DFT results

1. Cl on O's site in amorphous InGaZnO4 of low density (4.75 g/cm³), at an O site originally bonded to Ga at 1.88 Å, Zn at 2.01 Å, In at 2.26 Å, In at 2.45 Å: DD-PBE0 (remark: a learned potential made the glass; not checked against measurements; one site in one model) Fermi level, counted upwards from the conduction band minimum, at which the ion takes two electrons and parts into a neutral O vacancy and a distant ion (charge +1) -0.70 eV
2. Hf(HN(CH3)2)(N(CH3)2)CpN adsorbed on Hf/N-terminated HfN(100): rev-vdW-DF2 (remark: this method missed its lab check; some starts fell apart, so it may be short-lived) formation energy ΔEf with respect to solid hafnium and gaseous CH₄, NH₃ and H₂ 4.62 eV
3. glassy SnO₂, one Ne atom: transition-state theory on PBE0-D3(BJ) on r2SCAN+rVV10 geometries (remark: not checked against measurements; a learned potential made the glass; uncertain by an order of magnitude or more; a real film may be far more permeable) base-10 logarithm of the dilute-gas permeability P in mol/(m s Pa) at 25 °C, median across 5 cells -62.5, base-10 logarithm of the dilute-gas permeability P in mol/(m s Pa) at 200 °C, median across 5 cells -44.6, base-10 logarithm of the dilute-gas permeability P in mol/(m s Pa) at 400 °C, median across 5 cells -35.6
4. bare Ir(111), band of the antisymmetric Pt-C stretch of CH3 bonded to Pt (one mode per cell) at the reacting site after the step Pt(MeCp)Me3 → Pt(MeCp)Me2* + Me*, 1.0 nm² cell: rev-vdW-DF2 (remark: other bonds also changed, which the equation doesn't show; the product may have lower forms) average interatomic distance in the bonds that stretch 2.103 Å